Calculated properties

Compound	Case	Functional	Remark	Result
Si dangling orbital (•Si≡Ge2O) in the near-interface region of HfO2/SiO2 on (001)-oriented Si0.75Ge0.25 strained to the Si lattice	0.4 Å into the Si0.75Ge0.25 from interface 4, the lower (001) face of Si0.75Ge0.25 against SiO2, total charge 0, reaction: Si-H + H2S → Si-SH + H2	RPBE + transition-state theory with a kT/h prefactor	one path at one site in one model; the products have a lower arrangement; not checked against measurements	log10 of the zero-point-corrected reverse rate per second (at 125 °C) -0.2; log10 of the zero-point-corrected reverse rate per second (at 400 °C) 5.4
S diffusion in the Ir bulk	-	DFT (PBEsol)	the same calculation in r2SCAN missed its lab check	energy of the substitutional S above the most stable state of S there 0.00 eV; energy of the pair of substitutional S and a vacancy on Ir sites above the most stable state of S there 1.05 eV